zinc-blende ZnSe in F-43m / DD-r2SCANH / theoretical band-gap energy 2.60 eV [observed: band gap 2.7 eV (p-type)]
hexagonal SrAuAs in P-6m2, no. 187, at 2 GPa / DFT-PBEsol / theoretical band-gap energy 0.00 eV
triclinic C9H7As3 in P-1, no. 2, at 1 GPa / CAM-B3LYP / theoretical band-gap energy 3.90 eV
hexagonal La2O2S in P-3m1, +3% biaxial strain in the (0001) plane / DFT-PBEsol / theoretical band-gap energy 3.02 eV
tetragonal Li2MnCl4 in I-42m, no. 121, (001) biaxial strain, ε = +2.4% / DFT-HSE06 / theoretical band-gap energy 5.69 eV
orthorhombic MnO3Cl in Cmc21, no. 36, at 6 GPa / r2SCAN+D3(BJ) / theoretical band-gap energy 1.77 eV
cubic Ca6Al2O in Fm-3m, no. 225 / DFT-HSE06 / theoretical band-gap energy 0.00 eV
monoclinic LiAgHgSiSe4 in Pc, no. 7 / DFT-r2SCAN / theoretical band-gap energy 1.17 eV
BaSrScNbO6 in R3 / GW (G0W0 from r2SCAN) / theoretical band-gap energy 4.65 eV
orthorhombic MoRuCoSi3 in Pmm2, no. 25 / HSEsol / theoretical band-gap energy 0.00 eV
orthorhombic SrSO in Imm2, no. 44, same cell size and shape as CaSO / r2SCAN+D3(BJ)-ATM / theoretical band-gap energy 1.65 eV
rhombohedral ScGe3BiTe6 in R3m, no. 160, at 4 GPa / DFT (LDA) / theoretical band-gap energy 0.00 eV
hexagonal Ta4ZnGaC2 in P-6m2, no. 187 / vdW-DF / theoretical band-gap energy 0.00 eV
monoclinic C2H2N4O12 in P21/c, no. 14, (010) biaxial strain, ε∥ = +2.4%, ε⊥ = 0 / DFT-r2SCAN / theoretical band-gap energy 4.59 eV
monoclinic molybdenum(IV) selenide in C2/m, no. 12 / DFT-HSE06 / theoretical band-gap energy 0.00 eV [observed: MoSe2 (2H, P63/mmc): band gap 1.1 eV (bulk, indirect)]
W3NbS7Se, sheet / SCAN / theoretical band-gap energy 0.00 eV
tetragonal CeCoSb2 in P4/nmm, no. 129 / optB86b-vdW+SOC / theoretical band-gap energy 0.00 eV
trigonal Al5InP2As4 in P3m1, no. 156, +2% uniaxial deformation along [1-100] / DD-r2SCANH / theoretical band-gap energy 1.53 eV
Li2MgCdSb2 in P-4m2 / sX-LDA / theoretical band-gap energy 1.30 eV
Lu3Pb7 in Cmmm / DFT-r2SCAN / theoretical band-gap energy 0.00 eV
trigonal In2AlPAs2 in P3m1, no. 156 / optB88-vdW / theoretical band-gap energy 0.45 eV
monoclinic Zn8AlGa in C2/m, no. 12 / DFT-r2SCAN / theoretical band-gap energy 0.00 eV
rhombohedral CoRh3Bi4S4 in R3, no. 146 / GW (G0W0 from r2SCAN) / theoretical band-gap energy 0.87 eV
rhombohedral cesium hexafluoroiodate(V) in R-3, no. 148 / DFT-r2SCAN / theoretical band-gap energy 4.42 eV